We ran r2SCAN on VCu2 (Cmme) and found that its bulk modulus B0 is 174 GPa. When Gd2O2Se (P-3m1, No. 164) is calculated with r2SCAN, the bulk modulus B0 is 113 GPa. When Ti2ZnIn (P4/mmm) is calculated with r2SCAN, the bulk modulus B0 is 105 GPa. When TaTiC (Pnma, No. 62) is calculated with r2SCAN, the bulk modulus B0 is 223 GPa. When TiSe (P-6m2, No. 187) is calculated with r2SCAN, the bulk modulus B0 is 123 GPa. We ran r²SCAN+rVV10 on Sr2OTe (P4/nmm, No. 129) and found that its bulk modulus B0 is 49 GPa. We ran r²SCAN+rVV10 on CdAg2SiSe3S (Cm, No. 8) and found that its bulk modulus B0 is 55 GPa. We ran r²SCAN+rVV10 on InSbTe2 (R-3m, No. 166) and found that its bulk modulus B0 is 40 GPa. We ran r²SCAN+rVV10 on SnHgAg2Te2Se2 (P1, No. 1) and found that its bulk modulus B0 is 35 GPa. When Cu2Ca2Ge3 (Cmcm, No. 63) is calculated with r2SCAN, the bulk modulus B0 is 74 GPa. We ran r2SCAN on VTiC (I-42d, No. 122) and found that its bulk modulus B0 is 219 GPa. We ran r2SCAN on CuZr2Ge2 (C2/m, No. 12) and found that its bulk modulus B0 is 141 GPa. We ran r2SCAN on GaIrEr (Pnma, No. 62) and found that its bulk modulus B0 is 140 GPa. We ran r2SCAN on VCu3O6 (Cmc2_1, No. 36) and found that its bulk modulus B0 is 60 GPa. When alumotantite (TaAlO4) is calculated with r2SCAN, the bulk modulus B0 is 262 GPa. We ran r²SCAN+rVV10 on ZnCeLiAs2 (P3m1, No. 156) and found that its bulk modulus B0 is 65 GPa. We ran r2SCAN on Co3FeB4 (Pm, No. 6) and found that its bulk modulus B0 is 295 GPa. We ran r2SCAN on BaSr2V2O8 (R-3m) and found that its bulk modulus B0 is 87 GPa. When BaOsGa3 (Pm-3m) is calculated with PBEsol, the bulk modulus B0 is 92 GPa. We ran r2SCAN on Ruddlesden-Popper Fe2Sr3O6 (I4/mmm, No. 139) and found that its bulk modulus B0 is 120 GPa. We ran r2SCAN on Al2AsSe (P4/mmm) and found that its bulk modulus B0 is 83 GPa. When Nb2HfScC4 (R-3m, No. 166) is calculated with r2SCAN, the bulk modulus B0 is 256 GPa. When Zn3AuSr4 (P4/mmm, No. 123) is calculated with r2SCAN, the bulk modulus B0 is 32 GPa. We ran r²SCAN+rVV10 on Pb2BaBr6 (P-31m, No. 162) and found that its bulk modulus B0 is 22 GPa. When CaGe3 (I4/mmm, No. 139) is calculated with r2SCAN, the bulk modulus B0 is 55 GPa. We ran r2SCAN on DyMnAl (Imma) and found that its bulk modulus B0 is 71 GPa. We ran r²SCAN+rVV10 on Si3As4 (P-43m, No. 215) and found that its bulk modulus B0 is 68 GPa. We ran r2SCAN on CrPt8 (I4/mmm) and found that its bulk modulus B0 is 258 GPa. When Tc2P3 (C2/m, No. 12) is calculated with r2SCAN, the bulk modulus B0 is 195 GPa. When Al8Cu4Th (I4/mmm, No. 139) is calculated with r²SCAN+rVV10, the bulk modulus B0 is 117 GPa. When AlCuCr (P4/nmm, No. 129) is calculated with r2SCAN, the bulk modulus B0 is 109 GPa. We ran r²SCAN+rVV10 on NiGa3N20O56 (P1, No. 1) and found that its bulk modulus B0 is 19 GPa.